Simulation summary

At the r2SCAN meta-GGA level, the (10-16) surface of hexagonal LuCu2Ga intermetallic (P63/mmc) shows a surface energy of 1.52 J/m2.

At the r2SCAN meta-GGA level, kappa-Mo4O3Zr9 shows a calculated density of 7.55 g cm⁻³, a formation energy with respect to competing phases of -3 meV per atom, an E_coh of 6.32 eV per atom and an electronic DOS g(E_F) of 0.62 per eV per atom.

According to the study of doping limits (r2SCAN, against HSE06's band edges), monoclinic copper zinc indium sulfide (Cu2ZnIn2S5) (Cm) has an n-type doping limit below the conduction band minimum of 0.20 eV, a lowest Fermi level attainable by p-type doping, referenced to the VBM of 0.12 eV and a max(n-type doping limit below CBM, p-type doping limit above VBM) of 0.20 eV.

According to r2SCAN+U, monoclinic lithium nickel iron oxide (LiNiFeO4) (C2/c) has a calculated E_g of 0.19 eV.

At the an optimally tuned hybrid (PBE-based, with a spin-orbit correction) level, rhombohedral magnesium mercury telluride (MgHgTe2) (R3m) shows a calculated E_g,dir − E_g,fund (OT hybrid functional) of 0.00 eV.

At the r2SCAN meta-GGA level, orthorhombic calcium lead selenide (CaPb3Se4) (Cmmm) shows a shear modulus G of 30 GPa and an E of 74 GPa.

At the revTPSS level, cubic Mo3Ir intermetallic (Pm-3n) shows a calculated density of 13.17 g cm⁻³ and an electronic DOS g(E_F) of 1.21 per eV per atom.

At the r2SCAN+rVV10 level, tetragonal copper indium selenide (CuIn5Se8) (P-42m) shows a calculated density of 5.47 g cm⁻³, a formation energy with respect to competing phases of 0 meV per atom and an E_coh of 3.41 eV per atom.

At the r2SCAN+rVV10 level, cubic titanium mercury nitride (Ti4Hg2N) (Fd-3m) shows an E_f of -0.56 eV per atom.

At the r2SCAN+rVV10 level, monoclinic CdO6Pb2Te (P21/c) shows a shear modulus G of 36 GPa and an E of 99 GPa.

At the HSE06 with spin-orbit coupling where it matters, averaged at 300 K, over all directions level, monoclinic potassium tantalum nickel selenide (K2TaNiSe4) (C2/c) (carriers: holes) (remark: without spin-orbit coupling) shows a direction-averaged hole mass from HSE06 of 3.58 mₑ.

At the r2SCAN meta-GGA level, the (021) surface of orthorhombic niobium telluride (NbTe5) (Cmcm) shows a surface energy of 0.15 J/m2.

According to HSE06+D3, tetragonal As4CdGeIn2 (I-42m) has a calculated smallest direct gap of 0.65 eV, a calculated energy gap including spin-orbit interaction of 0.56 eV, a calculated density of 5.76 g cm⁻³ and a formation energy with respect to competing phases of 6 meV per atom.

According to r2SCAN with spin-orbit coupling, orthorhombic indium aluminum antimonide (InAl4Sb5) (Imm2) has a VBM spin splitting (r2SCAN) of 0.000 meV, a linear-in-k spin-splitting parameter of the valence band edge from r²SCAN of 0.16 eV Å, a Rashba contribution to the spin texture at the valence band edge (r2SCAN) of 63 %, a fraction of the valence-band-edge spin texture along a single axis (r2SCAN) of 98 % and a r²SCAN-calculated overall uniaxial share of spin polarisation at the valence band edge of 97 %.

According to r2SCAN+rVV10, monoclinic vanadium antimonide (V3Sb4) (C2/m) has a crystal elongation from the Wulff construction of 1.05, a flatness of the equilibrium crystal habit of 1.085, a Wulff area fraction of the main facet family of 26 %, a mean specific surface energy of the Wulff polyhedron of 1.17 J/m2, a nanoparticle formation energy (size 5 nm) of -0.062 eV per atom and a sphericity of the equilibrium crystal shape of 0.94.

At the r2SCAN with independent particles and HSE06's gap, where absorption reaches 1 per μm level, trigonal CaMg2N2 (calcium magnesium nitride) (P-3m1) (gap: HSE06, wavelength: 589, thickness: 500) shows an E(α = 1 μm⁻¹) of 3.31 eV.

According to r2SCAN meta-GGA, a He interstitial defect (He_i) in rhombohedral Pt3Ag2 intermetallic (R-3m) has a He–host binding energy for a single guest atom of -3.72 eV, a relaxation volume Ω_rel of an interstitial helium atom of 9.7 Å^3 and a change in total cell magnetisation on addition of one helium atom of 0.00 μB.

According to r2SCAN meta-GGA, tetragonal ScPtCu2 intermetallic (I4/mmm) has a bulk modulus of 152 GPa.

According to r2SCAN meta-GGA, AgCd2InS4 (Pmn21) has a shallow-donor binding energy in the hydrogenic effective-mass approximation of 26.9 meV, an a_B* of a hydrogen-like donor of 29.5 Å and a static relative permittivity ε_r screening a point charge of 9.1.

According to HSE06 hybrid DFT, monoclinic Ba2GeS2Te2 (P21/m) has a calculated smallest direct gap of 1.78 eV and a calculated energy gap including spin-orbit interaction of 1.49 eV.

At the the study of a defect (r2SCAN, against HSE06's band edges) level, N on O's site in Zn2SiO4 (I-42d) shows a ΔE_f of the defect at midgap under optimal growth conditions for its formation of 2.17 eV.

At the HSE06 hybrid DFT level, tetragonal cadmium zinc oxide (CdZn4O5) (I-4m2) shows a calculated smallest direct gap of 1.90 eV, a calculated density of 5.93 g cm⁻³ and a formation energy with respect to competing phases of 30 meV per atom.

At the HSE06+D3 level, tetragonal copper indium aluminum telluride (Cu2InAlTe4) (I-4) shows an E_f of -0.37 eV per atom.

According to r2SCAN meta-GGA, the (241) surface of La4Ge3Sb (Cmmm) has a work function Φ of 3.09 eV.